DFT-LDA gives MoReS$_{3}$Se (P2/m) (remark: doubtful: it includes the strain energy of another functional's geometry) a ΔH$_{f}$ of -0.7 eV/atom.

MACE-MPA-0 (machine-learned potential) gives the (100) surface of Y2Co2Ga (Cmmm) (5.6 Å film) a surface energy σ of 1.4 J/m2.

DFT (PBEsol) gives Y$_{In}^{×}$ in LaY$_{2}$In$_{6}$ (P6/mmm) (27-atom cell, from the pure elements) a formation energy of 0.7 eV.

DFT-LDA predicts that Na$_{5}$GaGe$_{2}$ (P2$_{1}$/m) has a calculated E$_{g}$ of 0.0 eV.

r2SCAN meta-GGA gives V$_{Ga}^{×}$ (next to 8 Ta) in Ta$_{6}$Ga$_{5}$ (P6$_{3}$/mmc) (44-atom cell, Ta-rich) a formation energy of 2.5 eV.

HSE06 hybrid DFT gives a (11-20)-oriented AgAl$_{6}$ surface (R-3m) (4.3 Å film) a calculated E$_{g}$ of 0.0 eV.

rMGGAC predicts that Mg2TeS5 (C2/c) has a density of states N(E) averaged over approximately E$_{F}$ ± 0.4 eV of 0.127 states/eV per atom.

SOGGA predicts that Y4AgZn (P4/mmm) has a density of states N(E) averaged over approximately E$_{F}$ ± 0.4 eV of 1.239 states/eV per atom.

TASK gives HfTa$_{3}$Si$_{2}$ (Fmm2) a density of states N(E) averaged over approximately E$_{F}$ ± 0.2 eV of 0.484 states/eV per atom.

DFT-LDA gives Na$_{Pt}$ in LT-TiPtGe (1 in 8) (remark: doubtful: it includes the strain energy of another functional's geometry) an energy of substitution of 6.3 eV.

SevenNet-0 (machine-learned potential) gives ordered ZrTe$_{0.75}$Se$_{0.25}$ (Pm) a mean atomic volume of 24 A^3/atom.

PET-OMat-S (machine-learned potential) predicts that a (100)-oriented SrCa$_{5}$Zn$_{6}$ surface (Cmmm) (7.8 Å film) has a surface energy σ of 0.5 J/m2.

HISS predicts that the (100) surface of Sc5GeS5 (C2/m) (11.0 Å film) has a density of states N(E) averaged over approximately E$_{F}$ ± 0.2 eV of 0.374 states/eV per atom.

HISS gives a (110)-oriented surface of Rb2NaRhF6 (Fm-3m) (film 12.0 angstroms in thickness) a calculated E$_{g}$ of 5.3 eV.

r2SCAN meta-GGA gives a 2D sheet of Hf$_{3}$Ti$_{2}$S$_{5}$Se$_{5}$ (Cm) (2 layers) an electron affinity χ of 5.5 eV.

M11 gives a neutral Zr vacancy in ZrBr2I2 (C2/c) (30-atom cell) a calculated ε(lowest unoccupied) − ε(highest occupied) of 5.705 eV.

HSE06 hybrid DFT gives MoO2 (Fm-3m) a largest on-site spin moment of 1.459 Bohr magnetons.

DFT (PBEsol) predicts that ZnPbAsSb (I2$_{1}$2$_{1}$2$_{1}$) has a ΔH$_{f}$ of 0.1 eV/atom.

DFT (PBEsol) gives V$_{K}^{×}$ (12-fold site) in potassium iodate (KIO$_{3}$) (R3) (40-atom cell, from the pure elements) a formation energy of 4.6 eV.

HSE06 hybrid DFT predicts that a (10-10)-oriented Be$_{2}$Ru surface (P6$_{3}$/mmc) (3.7 Å film) has a calculated E$_{g}$ of 0.0 eV. In the lab, bulk Be2Ru (phase not stated) shows a band gap of 0 eV (a metal, no gap).

vdW-DF-cx predicts that Cd$_{Ga}$ in orthorhombic perovskite lanthanum gallate (1 in 8) (remark: doubtful: the moment doesn't fit the electron count, so bands are partly filled on this k-mesh) has a net μ$_{spin}$ per cell of 0.829 Bohr magnetons and a largest on-site spin moment of 0.110 Bohr magnetons.

r2SCAN+SOC predicts that the (11-20) surface of BaSrZn2SiSn (P3m1) (4.4 Å film) (remark: doubtful: it includes the strain energy of another functional's geometry) has a surface energy σ of 0.7 J/m2.

DFT (PBEsol) gives Au2Ag8In (C2/m) a B$_{0}$ of 123 GPa.

MACE-MPA-0 (machine-learned potential) predicts that a (101)-oriented Ag$_{2}$Cu$_{3}$ surface (P4/mmm) (8.3 Å film) has a surface energy σ of 1.1 J/m2.

GAM predicts that Hg$_{In}$ in thortveitite-type indium disilicate (1 in 6) (remark: doubtful: it includes the strain energy of another functional's geometry) has an energy of substitution of 4.9 eV.

DFT-LDA predicts that a Pb dopant on a Ca site in antiperovskite Ca3NTl (1-in-24 replacement) (remark: doubtful: it includes the strain energy of another functional's geometry) has an energy of substitution of 1.2 eV.

N12 gives a (100)-oriented BaAg$_{5}$Zn$_{2}$ surface (Immm) (10.4 Å film) an electron work function of 3.1 eV.

EAM (force field) gives MoWNi8 (P2/m) a highest Gamma-point phonon wavenumber of the calculated cell of 294.8 cm^-1.

SevenNet-l3i5 (machine-learned potential) gives NaCu$_{3}$ZrTe$_{2}$S$_{2}$ (Cmm2) a modulus of rigidity (Hill average) of 15.74 GPa, a Young's modulus E in the Hill approximation of 41.57 GPa, a highest Gamma-point phonon wavenumber of the calculated cell of 394.8 cm^-1, a Poisson's ratio (Voigt–Reuss–Hill average) of 0.321, a polycrystalline P-wave velocity of 3.525 km/s and a polycrystalline transverse sound velocity of 1.810 km/s.

r2SCAN meta-GGA gives a (11-20)-oriented TiAuAl surface (P-6m2) (4.3 Å film) a nearest-neighbor distance averaged over all atoms of 2.691 Å, a z$_{max}$ − z$_{min}$ of the slab's atomic positions of 2.632 Å and a minimum atomic pair distance r$_{min}$ of 2.645 Å.

r2SCAN meta-GGA gives ordered In$_{0.4}$Al$_{0.6}$N (C2) a calculated E$_{g}$ of 2.2 eV.

DFT (PBEsol) predicts that C$_{B}$ in alpha-molybdenum diboride (1 in 16) has an energy of substitution of 2.0 eV.